Computed values

otherwise H-covered InN(0001), reaction SiH3* + H* → SiH4(g) (recombinative desorption) at two neighbouring top atoms (In-SiH3 and In-H), H on three top atoms in four, 1.30 nm² cell by HSE06-D3(BJ)//r2SCAN+rVV10 (remark: not checked against measurements) => reaction energy ΔE$_r$ to the isolated products 1.41 eV